{"compound": "gaseous Nb(NMe2)⁺", "system": "quartet, cation of: (dimethylamido)niobium", "method": "ωB97X-D3(BJ)", "q_Hirshfeld(Nb) [e]": 0.85, "dimethylamido ligand charge (Hirshfeld) [e]": 0.15, "unpaired spin population on niobium from Hirshfeld analysis": 2.94, "Hirshfeld spin density on the NMe2 ligand": 0.06}
{"compound": "interfacial H in the Cu(111)/TaN(111) coincidence cell (rocksalt TaN terminated by Ta)", "system": "A = 0.72 nm² per solute, coincidence lattice of 13:9 surface meshes, azimuthal rotation 13.9°, TaN strained by -2.3% and -2.3%", "method": "r2SCAN", "remark": "not checked against measurements; an idealized interface, with no sites tried inside the TaN; the partner has distorted; the conductor would break within itself first", "surface segregation energy of an interstitial solute from bulk Cu onto the Cu fracture surface (< 0 when bound) [eV]": -0.79}
{"compound": "hexagonal silicon carbide", "space_group": "P63mc, No. 186", "system": "four-layer Shockley stacking fault 4SSF (4,4) on (0001), 4H polytype, stacking in Zhdanov notation, counted towards the silicon face", "method": "r2SCAN", "expansion normal to the fault plane [angstrom]": -0.015, "change in electron potential energy across the fault in the direction of the cation face [eV]": -0.257}
{"compound": "hydroxylated wurtzite ZnO(0001) surface at a bridging OH coverage of 5.6 nm⁻²", "system": "band of the O-H stretch of OH bonded to three Zn (one mode per cell) at the reacting site after the step O-H* + MoO2Cl2 → O-MoO2Cl* + HCl, supercell cross-section 1.1 nm²", "method": "r2SCAN+rVV10", "remark": "such values missed their lab check in r2SCAN+rVV10; the slab has an unscreened polarization field; the product may have lower forms", "harmonic frequency [cm^-1]": 3787, "0→1 transition wavenumber (Morse oscillator estimate) [cm^-1]": 3595, "harmonic wavenumber after deuteration (H → D) [cm^-1]": 2758}
{"compound": "pseudomorphic Ge on Si(001)", "system": "Si atom (bonded to 2 Si at 2.35 Å and 2 Ge at 2.38 Å; 0.7 Å into the Si from the interface) in a stack", "method": "PBEsol ΔSCF on HSE06 geometries", "remark": "atoms' shifts narrowly missed their lab check; one small model of the interface; the frozen core made Si's shifts 12% too large in test molecules", "E_B − ⟨E_B⟩ for Si 2p (average taken inside the Si layer) [eV]": 0.02, "Si 2p BE shift due to initial-state effects, relative to the average BE inside the Si [eV]": 0.09, "final-state (relaxation) component of the Si 2p chemical shift referenced to the mean peak position inside the silicon [eV]": -0.07}
{"compound": "silicon", "system": "Sb on a lattice site next to the Cl interstitial, spin state with total moment 1 μB for defect charge +1 and 0 μB for defect charge 0, metastable form of the defect at charge 0", "method": "r2SCAN", "remark": "one charge is never the lowest (negative U); the pair isn't bound at some charges; this method missed its lab check", "(+/0) level relative to the valence band maximum [eV]": 0.55, "(+/0) level's depth below the conduction band minimum [eV]": 0.22}
{"compound": "2,2,6,6-tetramethyl-3,5-heptanedione (enol) adsorbed on hydroxylated monoclinic HfO2(-111), with 2.3 terminal OH and 2.3 bridging OH per nm²", "system": "intact molecule, surface coverage 0.57 nm^-2", "method": "r2SCAN+rVV10", "remark": "at best metastable, as a reacted form is lower in r2SCAN+rVV10", "closest bonding distance of adsorbate O to surface Hf [angstrom]": 2.31, "shortest O-H···O hydrogen bond length, from the adsorbate's H to the acceptor [angstrom]": 1.89, "largest Δd(O-H) on adsorption [angstrom]": -0.029, "largest Δd(C-O) on adsorption [angstrom]": 0.014}
{"compound": "gas-phase dissociative ionization e⁻ + Ta(NtBu)(NEt2)2 → Ta(NEt2)2 + NtBu⁺ (rearranged) + 2 e⁻", "method": "r2SCAN-D4//ωB97X-D3(BJ)", "remark": "not checked against measurements", "thermochemical threshold at 0 K [eV]": 11.78}
{"compound": "interstitial Ga in amorphous WN", "system": "atom relaxed after insertion at the largest voids, unweighted mean over sites", "method": "PBEsol on r2SCAN geometries", "remark": "the same calculation in r2SCAN missed its lab check; a learned potential made the glass; some hops end in hardly any well; the glass settled further at some sites; a lower path may be missing; other atoms move most in some hops; single hops understate the barrier to diffusion", "single-hop diffusion barrier, easiest hop [eV]": 1.81, "dissolution energy at the saddle point of the lowest-barrier hop, relative to bulk Ga [eV]": 2.25}
{"compound": "disordered RuO2 layer on Ru(0001), with 3.8 OH per nm² (a model of ruthenium's native oxide)", "system": "reaction Hacac → C5H7O2* + H* (by C-H scission; Hacac = acetylacetone (enol)), 1.57 nm² cell, gas at 10 Pa", "method": "transition-state theory on rev-vdW-DF2//r2SCAN+rVV10", "remark": "this method missed its lab check on sticking probabilities; a structure isn't fully relaxed; its electronic state is in doubt; one patch of a glass that a learned potential made; the path was followed in a higher electronic state; with estimated vibrations", "log10 k_fwd (k_fwd in s⁻¹, adsorbed reactant) at 250 °C": 5.3}
{"compound": "bare Pt(111)", "system": "reaction [C4H9S]* + Ru(tmm)(CO)3 → [C4H9S]Ru(tmm)(CO)2* + CO (Ru(tmm)(CO)3 = tricarbonyl(trimethylenemethane)ruthenium) at a full inhibitor layer of butanethiol (bound by BuSH → C4H9S* + ½ H2; 5.4 per nm²), less one molecule per cell,, 1.67 nm² cell, gas at 10 Pa", "method": "transition-state theory on optB88-vdW//r2SCAN+rVV10", "remark": "not checked against measurements; from a constrained structure, not a true saddle; the true top may be higher; with estimated vibrations", "log10 of the net rate per site in s⁻¹ at 150 °C, ignoring competing reactions": -21.8, "log10 of the net rate per site in s⁻¹ at 250 °C, ignoring competing reactions": -18.0, "log10 of the net rate per site in s⁻¹ at 350 °C, ignoring competing reactions": -15.4}
{"compound": "gallium(III) arsenide", "system": "C-on-As substitution, -1 charge state, T_d symmetry", "method": "r2SCAN", "average distance between the defect C and its 4 neighbouring Ga atoms in a supercell of 64 lattice sites sampled at a single k-point [angstrom]": 2.056, "net integrated spin magnetization [Bohr magnetons]": 0}
{"compound": "(0001) face of beta-Si3N4 bearing 6.0 NH2 and 6.0 NH species per square nanometre", "system": "adsorbed product of the step N-H* + RuCp2 → N-Ru(C5H5)* + CpH, surface coverage 0.67 nm⁻²", "method": "r2SCAN on r2SCAN+rVV10 geometries", "remark": "the product may have lower forms", "adsorbate-induced vacuum level shift relative to the adsorbate-free surface [eV]": 0.31}
{"compound": "SiOCH model surface of methylated a-SiO2 (2.8 Si-CH3/nm², 1.4 OH/nm²)", "system": "tricarbonyl(2,3-dimethylbutadiene)ruthenium adsorbed on a full inhibitor layer of bis(dimethylamino)dimethylsilane (bound by SiMe2(NMe2)2 + H* → SiC4H12N* + C2H7N; 0.7 per nm²), simulation cell cross-section 1.45 nm²", "method": "transition-state theory on ωB97M-V//r2SCAN+rVV10", "remark": "not checked against measurements; one patch of a glass that a learned potential made; the slab may have a lower form; with estimated vibrations", "base-10 logarithm of the rate constant for desorption of the intact molecule in s⁻¹ at 150 °C": 11.7, "base-10 logarithm of the rate constant for desorption of the intact molecule in s⁻¹ at 250 °C": 13.0}
{"compound": "Ge-doped antipolar orthorhombic Pbca Hf0.5Zr0.5O2 with 6.25% of the cation sites occupied by Ge", "system": "in-plane lattice fixed to the polar phase's (111) plane at -2% biaxial strain, most stable orientation of this phase, one Hf15Zr15Ge2O64 special quasirandom structure", "method": "PBEsol", "remark": "not checked against measurements", "shortest cell edge in the pseudocubic setting [angstrom]": 4.969, "intermediate edge length of the pseudocubic cell [angstrom]": 5.013, "longest pseudocubic axis [angstrom]": 5.193}
{"compound": "the gas-phase dissociation WCl3Br2⁺ → WCl2Br2⁺ + Cl", "method": "ωB97M-V//ωB97X-D3(BJ)", "remark": "not checked against measurements; far from the other functionals", "energy change on dissociation at 0 K [eV]": 2.03}
{"compound": "amorphous SiO2 on rutile SnO2(101)", "system": "O atom (bonded to 2 Si at 1.62 to 1.63 Å with an angle of 152°; 5.0 Å into the amorphous SiO2 from the interface) in a stack", "method": "HSE06", "remark": "one small model of the interface", "O IAO charge (ground state) [e]": -0.91}
{"compound": "pair of neutral As and Au atoms in vacuum", "system": "lowest electronic state found, unrestricted calculation", "method": "scalar-relativistic r2SCAN", "⟨S²⟩ at 1.4 Å": 2.01, "⟨S²⟩ at 1.5 Å": 2.01, "⟨S²⟩ at 1.6 Å": 2.01, "⟨S²⟩ at 1.8 Å": 2.01, "⟨S²⟩ at 2 Å": 2.01, "⟨S²⟩ at 2.2 Å": 2.01}
{"compound": "appearance of Br⁺ from gaseous SiClBrI2 under electron impact (co-products: SiClI2 + 2 e⁻)", "method": "PBE0-D3(BJ)//ωB97X-D3(BJ)", "remark": "not checked against measurements", "thermochemical threshold at 0 K [eV]": 15.36}
{"compound": "interstitial H in amorphous In-Ga oxide (In:Ga = 3:1)", "system": "180-atom sample no. 8", "method": "HISS", "remark": "a learned potential made the glass; the activation energy is too high, to judge by measurements", "activation energy for long-range migration out of the deepest trap site, charge +1 [eV]": 1.57}
{"compound": "the gas-phase dissociation Cu(vtms) → Cu + SiMe3(vinyl)", "system": "vtms: vinyltrimethylsilane", "method": "ωB97M-V//ωB97X-D3(BJ)", "remark": "not checked against measurements", "bond strength (BDE, 0 K) [eV]": 0.37}
{"compound": "I atom transfer from adsorbed SiF3I to the Si-terminated NbSi2(10-12) surface, leaving SiF3*", "method": "rev-vdW-DF2", "d(Si–I) at the transition state for the bond being cleaved [angstrom]": 2.59, "magnitude of the imaginary vibrational wavenumber at the saddle point, slab kept rigid [cm^-1]": 69, "Q_ads^TS (Bader, net) [e]": -0.18, "ZPE correction to E_a,fwd [eV]": -0.02}
{"compound": "gas-phase reaction Hf(CH3)2Cp2 → Hf(CH3)2Cp + Cp", "method": "r2SCAN-D4//PBE0-D3(BJ)", "remark": "not checked against measurements", "enthalpy of reaction at 298 K [kJ/mol]": 413.5}
{"compound": "Mo(CH3)Cl4 adsorbed on the Mo(111) surface", "method": "optB88-vdW//rev-vdW-DF2", "remark": "the same calculation in rev-vdW-DF2 missed its lab check; some starts fell apart, so it may be short-lived", "E_f (vs. Mo(s), CH4(g), HCl(g), H2(g)) [eV]": -6.42}